Computed values

Crystal & Case & Method & Remark & Energy relative to N on the surface [eV] \\
\hline
subsurface N_i in NiAl(100) (Al termination) & 1.5 N/nm², most stable site at depth ≤ 2.15 Å & BEEF-vdW on rescaled rev-vdW-DF2 geometries & the same calculation in rev-vdW-DF2 missed its lab check on pure metals & 2.13 \\
subsurface interstitial N under the Si/Ti-terminated C54-TiSi2(131) surface & axes a < b < c, the most weakly bound atom of an adsorbed layer of 5.4 N atoms/nm² (4 per cell), with the others left on the surface, most stable site 2.15 to 4.3 Å deep & RPBE on rescaled rev-vdW-DF2 geometries & the same calculation in rev-vdW-DF2 missed its lab check on pure metals & 1.85 \\
interstitial N in the subsurface of Si/Ti-terminated Ti$_{5}$Si$_{3}$(0001) & nitrogen overlayer of 10.4 atoms/nm² (5 per cell), most loosely bound atom at its most stable interstitial site 2.15–4.3 Å deep, others left adsorbed & BEEF-vdW on rescaled rev-vdW-DF2 geometries & the same calculation in rev-vdW-DF2 missed its lab check on pure metals; metastable, as a structure with one of the layer's atoms under the surface lies lower; reference state: metastable, as a structure with one of the layer's atoms under the surface lies lower & -3.19 \\